When tricarbonyl(trimethylenemethane)ruthenium adsorbed on a full inhibitor layer of 2,2,6,6-tetramethyl-3,5-heptanedione (enol) (bound by Hthd + OH* → C11H19O2* + H2O; 1.4 per nm²) on amorphous SiO2 surface with an OH density of 4.1 nm⁻² (slab cell with a surface area of 1.45 nm²) is calculated with ωB97M-V//r2SCAN+rVV10 (remark: not checked against measurements; one patch of a glass that a learned potential made; the reference layer relaxed to a lower form; the slab has a lower form), the ΔE_ads for the molecularly adsorbed state (negative = stable) is -0.59 eV.
When tetrakis(dimethylamido)hafnium adsorbed on a full inhibitor layer of bis(dimethylamino)dimethylsilane (bound by SiMe2(NMe2)2 + H* → SiC4H12N* + C2H7N; 2.0 per nm²), less one molecule per cell, on β-Si3N4(0001) with mixed OH/NH termination (6.0 and 6.0 groups per nm², respectively) (slab cell with a surface area of 1.50 nm²) is calculated with optB88-vdW//r2SCAN+rVV10 (remark: not checked against measurements; the slab has a lower form), the ΔE_ads for the molecularly adsorbed state (negative = stable) is -1.43 eV.
When MoF6 adsorbed on bare Ru(0001) (1.01 nm² cell) is calculated with RPBE//r2SCAN+rVV10 (remark: not checked against measurements), the ΔE_ads for the molecularly adsorbed state (negative = stable) is 0.22 eV.
We ran rev-vdW-DF2//r2SCAN+rVV10 on HfCl4 adsorbed on a full inhibitor layer of isopropanol (bound by iPrOH → C3H7O* + ½ H2; 4.0 per nm²), less one molecule per cell, on bare W(110) (1.48 nm² cell) (remark: not checked against measurements) and found that its ΔE_ads for the molecularly adsorbed state (negative = stable) is -0.31 eV.